We ran r²SCAN+rVV10 on amorphous Pb₀.₃₈Nb₀.₃₂Bi₀.₃O₁.₆₃ (remark: a learned potential made the glass; this method failed its lab check; its conductivities tend to be low) and found that its vibrational thermal conductivity at 600 K in the Allen–Feldman model is 0.502 W/mK.

When amorphous Hf₀.₆Y₀.₃₄Nb₀.₀₆O₁.₈₆ is calculated with r²SCAN+rVV10 (remark: a learned potential made the glass; this method failed its lab check; its conductivities tend to be low), the vibrational thermal conductivity at 100 K in the Allen–Feldman model is 0.428 W/mK, the vibrational thermal conductivity at 150 K in the Allen–Feldman model is 0.589 W/mK, the vibrational thermal conductivity at 200 K in the Allen–Feldman model is 0.708 W/mK, the vibrational thermal conductivity at 250 K in the Allen–Feldman model is 0.793 W/mK, the vibrational thermal conductivity at 400 K in the Allen–Feldman model is 0.925 W/mK and the vibrational thermal conductivity at 500 K in the Allen–Feldman model is 0.966 W/mK.

When amorphous Si-H (8 at.% H, balance Si, ρ = 2.391 g/cm³) is calculated with r²SCAN+rVV10 (remark: a learned potential made the glass; this method failed its lab check; its conductivities tend to be low), the vibrational thermal conductivity at 600 K in the Allen–Feldman model is 0.782 W/mK.

We ran r²SCAN+rVV10 on amorphous Ge₀.₃₂Te₀.₁₈Se₀.₁₂S₀.₃₈ (remark: a learned potential made the glass; this method failed its lab check; its conductivities tend to be low) and found that its vibrational thermal conductivity at 100 K in the Allen–Feldman model is 0.128 W/mK, its vibrational thermal conductivity at 150 K in the Allen–Feldman model is 0.139 W/mK, its vibrational thermal conductivity at 200 K in the Allen–Feldman model is 0.145 W/mK, its vibrational thermal conductivity at 250 K in the Allen–Feldman model is 0.148 W/mK, its vibrational thermal conductivity at 400 K in the Allen–Feldman model is 0.152 W/mK and its vibrational thermal conductivity at 500 K in the Allen–Feldman model is 0.153 W/mK.

We ran r²SCAN+rVV10 on amorphous Mg₀.₄₅Hf₀.₃₁Zr₀.₂₄O₁.₅₅ (remark: a learned potential made the glass; this method failed its lab check; its conductivities tend to be low) and found that its vibrational thermal conductivity at 600 K in the Allen–Feldman model is 1.12 W/mK.

When amorphous As₀.₃Te₀.₅₆Se₀.₁₄ is calculated with r²SCAN+rVV10 (remark: a learned potential made the glass; this method failed its lab check; its conductivities tend to be low), the vibrational thermal conductivity at 100 K in the Allen–Feldman model is 0.128 W/mK, the vibrational thermal conductivity at 150 K in the Allen–Feldman model is 0.132 W/mK, the vibrational thermal conductivity at 200 K in the Allen–Feldman model is 0.134 W/mK, the vibrational thermal conductivity at 250 K in the Allen–Feldman model is 0.135 W/mK, the vibrational thermal conductivity at 400 K in the Allen–Feldman model is 0.135 W/mK and the vibrational thermal conductivity at 500 K in the Allen–Feldman model is 0.136 W/mK.

We ran r²SCAN+rVV10 on amorphous Ge₀.₄₈Se₀.₃₂S₀.₂ (remark: a learned potential made the glass; this method failed its lab check; its conductivities tend to be low) and found that its vibrational thermal conductivity at 100 K in the Allen–Feldman model is 0.179 W/mK, its vibrational thermal conductivity at 150 K in the Allen–Feldman model is 0.195 W/mK, its vibrational thermal conductivity at 200 K in the Allen–Feldman model is 0.202 W/mK, its vibrational thermal conductivity at 250 K in the Allen–Feldman model is 0.206 W/mK, its vibrational thermal conductivity at 400 K in the Allen–Feldman model is 0.210 W/mK and its vibrational thermal conductivity at 500 K in the Allen–Feldman model is 0.211 W/mK.

When amorphous Si61Al30Ge9 oxide is calculated with r²SCAN+rVV10 (remark: a learned potential made the glass; this method failed its lab check; its conductivities tend to be low), the vibrational thermal conductivity at 100 K in the Allen–Feldman model is 0.433 W/mK, the vibrational thermal conductivity at 150 K in the Allen–Feldman model is 0.607 W/mK, the vibrational thermal conductivity at 200 K in the Allen–Feldman model is 0.727 W/mK, the vibrational thermal conductivity at 250 K in the Allen–Feldman model is 0.814 W/mK, the vibrational thermal conductivity at 400 K in the Allen–Feldman model is 0.967 W/mK and the vibrational thermal conductivity at 500 K in the Allen–Feldman model is 1.02 W/mK.

We ran r²SCAN+rVV10 on amorphous Nb₀.₄₄Ti₀.₃₈W₀.₁₁Si₀.₀₇O₂.₃₃ (remark: a learned potential made the glass; this method failed its lab check; its conductivities tend to be low) and found that its vibrational thermal conductivity at 100 K in the Allen–Feldman model is 0.388 W/mK, its vibrational thermal conductivity at 150 K in the Allen–Feldman model is 0.533 W/mK, its vibrational thermal conductivity at 200 K in the Allen–Feldman model is 0.637 W/mK, its vibrational thermal conductivity at 250 K in the Allen–Feldman model is 0.713 W/mK, its vibrational thermal conductivity at 400 K in the Allen–Feldman model is 0.844 W/mK and its vibrational thermal conductivity at 500 K in the Allen–Feldman model is 0.888 W/mK.

We ran r²SCAN+rVV10 on amorphous Al52Hf48 oxide (remark: a learned potential made the glass; this method failed its lab check; its conductivities tend to be low) and found that its vibrational thermal conductivity at 100 K in the Allen–Feldman model is 0.371 W/mK, its vibrational thermal conductivity at 150 K in the Allen–Feldman model is 0.552 W/mK, its vibrational thermal conductivity at 200 K in the Allen–Feldman model is 0.699 W/mK, its vibrational thermal conductivity at 250 K in the Allen–Feldman model is 0.810 W/mK, its vibrational thermal conductivity at 400 K in the Allen–Feldman model is 1.00 W/mK and its vibrational thermal conductivity at 500 K in the Allen–Feldman model is 1.06 W/mK.

When amorphous As₀.₂₆Te₀.₃₃Se₀.₄₁ is calculated with r²SCAN+rVV10 (remark: a learned potential made the glass; this method failed its lab check; its conductivities tend to be low), the vibrational thermal conductivity at 100 K in the Allen–Feldman model is 0.128 W/mK, the vibrational thermal conductivity at 150 K in the Allen–Feldman model is 0.134 W/mK, the vibrational thermal conductivity at 200 K in the Allen–Feldman model is 0.136 W/mK, the vibrational thermal conductivity at 250 K in the Allen–Feldman model is 0.137 W/mK, the vibrational thermal conductivity at 400 K in the Allen–Feldman model is 0.138 W/mK and the vibrational thermal conductivity at 500 K in the Allen–Feldman model is 0.138 W/mK.

We ran r²SCAN+rVV10 on amorphous Bi₀.₆₃Al₀.₂₄Zn₀.₁₃O₁.₄₃₅ (remark: a learned potential made the glass; this method failed its lab check; its conductivities tend to be low) and found that its vibrational thermal conductivity at 600 K in the Allen–Feldman model is 0.584 W/mK.

We ran r²SCAN+rVV10 on amorphous Zn77W14Ga9 oxide (remark: a learned potential made the glass; this method failed its lab check; its conductivities tend to be low) and found that its vibrational thermal conductivity at 100 K in the Allen–Feldman model is 0.413 W/mK, its vibrational thermal conductivity at 150 K in the Allen–Feldman model is 0.522 W/mK, its vibrational thermal conductivity at 200 K in the Allen–Feldman model is 0.594 W/mK, its vibrational thermal conductivity at 250 K in the Allen–Feldman model is 0.642 W/mK, its vibrational thermal conductivity at 400 K in the Allen–Feldman model is 0.717 W/mK and its vibrational thermal conductivity at 500 K in the Allen–Feldman model is 0.740 W/mK.

We ran r²SCAN+rVV10 on amorphous Ta₀.₇₃Ti₀.₁₇Si₀.₁O₂.₃₆₅ (remark: a learned potential made the glass; this method failed its lab check; its conductivities tend to be low) and found that its vibrational thermal conductivity at 600 K in the Allen–Feldman model is 0.834 W/mK.

We ran r²SCAN+rVV10 on amorphous Ge₀.₂₃As₀.₀₉Se₀.₆₈ (remark: a learned potential made the glass; this method failed its lab check; its conductivities tend to be low) and found that its vibrational thermal conductivity at 600 K in the Allen–Feldman model is 0.146 W/mK.

When amorphous In₀.₃₉Sn₀.₃₉Ge₀.₂₂O₁.₈₀₅ is calculated with r²SCAN+rVV10 (remark: a learned potential made the glass; this method failed its lab check; its conductivities tend to be low), the vibrational thermal conductivity at 600 K in the Allen–Feldman model is 0.843 W/mK.

We ran r²SCAN+rVV10 on amorphous Ti₀.₆₃Nb₀.₂₄La₀.₁₃O₂.₀₅₅ (remark: a learned potential made the glass; this method failed its lab check; its conductivities tend to be low) and found that its vibrational thermal conductivity at 100 K in the Allen–Feldman model is 0.449 W/mK, its vibrational thermal conductivity at 150 K in the Allen–Feldman model is 0.641 W/mK, its vibrational thermal conductivity at 200 K in the Allen–Feldman model is 0.781 W/mK, its vibrational thermal conductivity at 250 K in the Allen–Feldman model is 0.882 W/mK, its vibrational thermal conductivity at 400 K in the Allen–Feldman model is 1.05 W/mK and its vibrational thermal conductivity at 500 K in the Allen–Feldman model is 1.10 W/mK.

When a-Si-Al-O (cation ratio Si:Al = 53:47) is calculated with r²SCAN+rVV10 (remark: a learned potential made the glass; this method failed its lab check; its conductivities tend to be low), the vibrational thermal conductivity at 100 K in the Allen–Feldman model is 0.439 W/mK, the vibrational thermal conductivity at 150 K in the Allen–Feldman model is 0.638 W/mK, the vibrational thermal conductivity at 200 K in the Allen–Feldman model is 0.782 W/mK, the vibrational thermal conductivity at 250 K in the Allen–Feldman model is 0.888 W/mK, the vibrational thermal conductivity at 400 K in the Allen–Feldman model is 1.07 W/mK and the vibrational thermal conductivity at 500 K in the Allen–Feldman model is 1.14 W/mK.

When amorphous Si87K13 oxide is calculated with r²SCAN+rVV10 (remark: a learned potential made the glass; this method failed its lab check; its conductivities tend to be low), the vibrational thermal conductivity at 100 K in the Allen–Feldman model is 0.412 W/mK, the vibrational thermal conductivity at 150 K in the Allen–Feldman model is 0.565 W/mK, the vibrational thermal conductivity at 200 K in the Allen–Feldman model is 0.671 W/mK, the vibrational thermal conductivity at 250 K in the Allen–Feldman model is 0.748 W/mK, the vibrational thermal conductivity at 400 K in the Allen–Feldman model is 0.886 W/mK and the vibrational thermal conductivity at 500 K in the Allen–Feldman model is 0.937 W/mK.

We ran r²SCAN+rVV10 on amorphous In₀.₆₆Sn₀.₂₃Zr₀.₁₁O₁.₆₇ (remark: a learned potential made the glass; this method failed its lab check; its conductivities tend to be low) and found that its vibrational thermal conductivity at 100 K in the Allen–Feldman model is 0.449 W/mK, its vibrational thermal conductivity at 150 K in the Allen–Feldman model is 0.599 W/mK, its vibrational thermal conductivity at 200 K in the Allen–Feldman model is 0.704 W/mK, its vibrational thermal conductivity at 250 K in the Allen–Feldman model is 0.777 W/mK, its vibrational thermal conductivity at 400 K in the Allen–Feldman model is 0.888 W/mK and its vibrational thermal conductivity at 500 K in the Allen–Feldman model is 0.921 W/mK.

We ran r²SCAN+rVV10 on amorphous Zr57Hf43 oxide (remark: a learned potential made the glass; this method failed its lab check; its conductivities tend to be low) and found that its vibrational thermal conductivity at 100 K in the Allen–Feldman model is 0.449 W/mK, its vibrational thermal conductivity at 150 K in the Allen–Feldman model is 0.637 W/mK, its vibrational thermal conductivity at 200 K in the Allen–Feldman model is 0.775 W/mK, its vibrational thermal conductivity at 250 K in the Allen–Feldman model is 0.873 W/mK, its vibrational thermal conductivity at 400 K in the Allen–Feldman model is 1.03 W/mK and its vibrational thermal conductivity at 500 K in the Allen–Feldman model is 1.08 W/mK.

When amorphous Al80Ge20 oxide is calculated with r²SCAN+rVV10 (remark: a learned potential made the glass; this method failed its lab check; its conductivities tend to be low), the vibrational thermal conductivity at 600 K in the Allen–Feldman model is 1.56 W/mK.

We ran r²SCAN+rVV10 on amorphous Hf₀.₅₄Al₀.₄₆O₁.₇₇ (remark: a learned potential made the glass; this method failed its lab check; its conductivities tend to be low) and found that its vibrational thermal conductivity at 100 K in the Allen–Feldman model is 0.367 W/mK, its vibrational thermal conductivity at 150 K in the Allen–Feldman model is 0.534 W/mK, its vibrational thermal conductivity at 200 K in the Allen–Feldman model is 0.668 W/mK, its vibrational thermal conductivity at 250 K in the Allen–Feldman model is 0.769 W/mK, its vibrational thermal conductivity at 400 K in the Allen–Feldman model is 0.944 W/mK and its vibrational thermal conductivity at 500 K in the Allen–Feldman model is 1.00 W/mK.

We ran r²SCAN+rVV10 on amorphous Sb₀.₃₁Te₀.₆₉ (remark: a learned potential made the glass; this method failed its lab check; its conductivities tend to be low) and found that its vibrational thermal conductivity at 600 K in the Allen–Feldman model is 0.163 W/mK.

We ran r²SCAN+rVV10 on amorphous AlSiOxNy (Al:Si = 74:26, O:N = 57:43) (remark: a learned potential made the glass; this method failed its lab check; its conductivities tend to be low) and found that its vibrational thermal conductivity at 600 K in the Allen–Feldman model is 1.72 W/mK.

We ran r²SCAN+rVV10 on amorphous B73N27 at 2.450 g/cm³ (remark: a learned potential made the glass; this method failed its lab check; its conductivities tend to be low) and found that its vibrational thermal conductivity at 100 K in the Allen–Feldman model is 0.460 W/mK, its vibrational thermal conductivity at 150 K in the Allen–Feldman model is 0.832 W/mK, its vibrational thermal conductivity at 200 K in the Allen–Feldman model is 1.19 W/mK, its vibrational thermal conductivity at 250 K in the Allen–Feldman model is 1.49 W/mK, its vibrational thermal conductivity at 400 K in the Allen–Feldman model is 2.07 W/mK and its vibrational thermal conductivity at 500 K in the Allen–Feldman model is 2.29 W/mK.

When amorphous Al78P22 oxide is calculated with r²SCAN+rVV10 (remark: a learned potential made the glass; this method failed its lab check; its conductivities tend to be low), the vibrational thermal conductivity at 100 K in the Allen–Feldman model is 0.472 W/mK, the vibrational thermal conductivity at 150 K in the Allen–Feldman model is 0.709 W/mK, the vibrational thermal conductivity at 200 K in the Allen–Feldman model is 0.888 W/mK, the vibrational thermal conductivity at 250 K in the Allen–Feldman model is 1.02 W/mK, the vibrational thermal conductivity at 400 K in the Allen–Feldman model is 1.24 W/mK and the vibrational thermal conductivity at 500 K in the Allen–Feldman model is 1.32 W/mK.

When a-La-Ti-O (cation ratio La:Ti = 59:41) is calculated with r²SCAN+rVV10 (remark: a learned potential made the glass; this method failed its lab check; its conductivities tend to be low), the vibrational thermal conductivity at 100 K in the Allen–Feldman model is 0.401 W/mK, the vibrational thermal conductivity at 150 K in the Allen–Feldman model is 0.547 W/mK, the vibrational thermal conductivity at 200 K in the Allen–Feldman model is 0.651 W/mK, the vibrational thermal conductivity at 250 K in the Allen–Feldman model is 0.725 W/mK, the vibrational thermal conductivity at 400 K in the Allen–Feldman model is 0.840 W/mK and the vibrational thermal conductivity at 500 K in the Allen–Feldman model is 0.875 W/mK.

When amorphous Zn₀.₄₉Zr₀.₂₈Ga₀.₁₆Sn₀.₀₇O₁.₄₃ is calculated with r²SCAN+rVV10 (remark: a learned potential made the glass; this method failed its lab check; its conductivities tend to be low), the vibrational thermal conductivity at 600 K in the Allen–Feldman model is 1.02 W/mK.

When amorphous Si₀.₂₂Sb₀.₁₂Te₀.₂₇Se₀.₃₉ is calculated with r²SCAN+rVV10 (remark: a learned potential made the glass; this method failed its lab check; its conductivities tend to be low), the vibrational thermal conductivity at 100 K in the Allen–Feldman model is 0.111 W/mK, the vibrational thermal conductivity at 150 K in the Allen–Feldman model is 0.117 W/mK, the vibrational thermal conductivity at 200 K in the Allen–Feldman model is 0.120 W/mK, the vibrational thermal conductivity at 250 K in the Allen–Feldman model is 0.122 W/mK, the vibrational thermal conductivity at 400 K in the Allen–Feldman model is 0.125 W/mK and the vibrational thermal conductivity at 500 K in the Allen–Feldman model is 0.126 W/mK.

When amorphous In₀.₇₈Ga₀.₁₇Sn₀.₀₅O₁.₅₂ is calculated with r²SCAN+rVV10 (remark: a learned potential made the glass; this method failed its lab check; its conductivities tend to be low), the vibrational thermal conductivity at 100 K in the Allen–Feldman model is 0.449 W/mK, the vibrational thermal conductivity at 150 K in the Allen–Feldman model is 0.591 W/mK, the vibrational thermal conductivity at 200 K in the Allen–Feldman model is 0.689 W/mK, the vibrational thermal conductivity at 250 K in the Allen–Feldman model is 0.757 W/mK, the vibrational thermal conductivity at 400 K in the Allen–Feldman model is 0.858 W/mK and the vibrational thermal conductivity at 500 K in the Allen–Feldman model is 0.888 W/mK.

We ran r²SCAN+rVV10 on amorphous Ga₀.₅₁Si₀.₂₉W₀.₂O₁.₉₄₅ (remark: a learned potential made the glass; this method failed its lab check; its conductivities tend to be low) and found that its vibrational thermal conductivity at 100 K in the Allen–Feldman model is 0.308 W/mK, its vibrational thermal conductivity at 150 K in the Allen–Feldman model is 0.396 W/mK, its vibrational thermal conductivity at 200 K in the Allen–Feldman model is 0.451 W/mK, its vibrational thermal conductivity at 250 K in the Allen–Feldman model is 0.490 W/mK, its vibrational thermal conductivity at 400 K in the Allen–Feldman model is 0.558 W/mK and its vibrational thermal conductivity at 500 K in the Allen–Feldman model is 0.582 W/mK.